## B2 S4 Sr1 (I422)
r2SCAN+rVV10 results
calculated energy gap: 2.7 eV

## Au4 Ga4 Na1 (I422)
DFT (r2SCAN) results
calculated density: 9.68 g/cc
energy relative to the most stable decomposition products: -19 meV atom⁻¹
cohesive energy of the solid: 3.21 eV/atom
density of states at the Fermi level: 0.16 per eV per atom

## Lu1 S2 Tl1 (P3̄m1)
r2SCAN+rVV10 results
volume per atom: 25 Å3/atom

## N3 Sr2 V1 (C2/c)
the Bethe-Salpeter equation (on r2SCAN's bands) results
E_b^BSE (lowest singlet exciton): 0.307 eV
first bright exciton energy above S_1: 16 meV
energy of the first non-dark singlet exciton relative to the lowest singlet: 16 meV
first bright exciton's total oscillator strength: 1.19 per nm³
oscillator strength f of the lowest-energy bright exciton, maximized over light polarization: 3.6 per nm³

## 2H-molybdenum diselenide
r2SCAN+rVV10 results
wavenumber of the softest optical phonon: 25 cm⁻¹
highest optical phonon frequency for q → 0 including the nonanalytic term: 355 cm⁻¹

## CuAuThTe3 (Cmcm)
hybrid DFT (HSE06) results
calculated energy gap: 0.2 eV

## calcium nitride bromide (R3̄m)
DFT (r2SCAN) results
formation enthalpy: -1.6 eV/atom

## silver orthovanadate (R3c)
hybrid DFT (HSE06) results
calculated E_g (direct): 2.53 eV